First-principles data

We ran isotropic Eliashberg theory in PBEsol on rhombohedral K8Pb in R-3 and found that its isotropic Eliashberg T_c is 0.0 K.
We ran DFT-PBE on AlSb in Cmcm and found that its ΔE_f is 0.02 eV atom⁻¹. In experiments on AlSb (F-43m), the formation enthalpy is -12.034 kcal/mol (298 K).
We ran r2SCAN+U on rhombohedral CdZrF6 (cadmium hexafluorozirconate) in R-3 and found that its ΔE_f is -3.45 eV atom⁻¹.
We ran DFT-PBE on tetragonal RbClO4 (rubidium perchlorate) in I4_1/amd and found that its mass per unit volume is 2.86 g cm⁻³, its energy relative to the most stable decomposition products is 31 meV per atom and its E_coh is 3.08 eV atom⁻¹. When RbClO4 (Pnma) is measured, the density is 3.01 g/cm³.
When orthorhombic CaEuGd2O5 in Cmcm is calculated with DFT-PBE, the ΔE_f is -3.15 eV atom⁻¹.
When hexagonal KSnP in P-6m2 is calculated with r2SCAN+rVV10, the mass per unit volume is 3.60 g cm⁻³, the energy relative to the most stable decomposition products is 17 meV per atom and the E_coh is 3.09 eV atom⁻¹.
We ran r2SCAN+rVV10 on LiBa2Sb in Fm-3m and found that its mass per unit volume is 4.54 g cm⁻³, its energy relative to the most stable decomposition products is 153 meV per atom, its E_coh is 2.92 eV atom⁻¹ and its electronic DOS g(E_F) is 0.38 per eV per atom.
We ran DFT (r2SCAN) on monoclinic Gd3Si2O6Cl5 in C2/m and found that its calculated E_g^dir is 4.17 eV.
When cubic RbK3S2 in Pn-3m is calculated with hybrid DFT (HSE06), the calculated band-gap energy is 3.15 eV.
We ran HSEsol on tetragonal In4SnTeBr4 in I4/m and found that its mean atomic volume is 33.2 A^3/atom.
We ran DFT (r2SCAN) on rhombohedral K2Cu3RhO6 in R-3m and found that its mass per unit volume is 4.16 g cm⁻³, its energy relative to the most stable decomposition products is 19 meV per atom, its E_coh is 4.04 eV atom⁻¹ and its electronic DOS g(E_F) is 0.54 per eV per atom.
When tetragonal Cs2CuAuBr6 in I4/mmm is calculated with HSEsol, the ΔE_f is -0.99 eV atom⁻¹.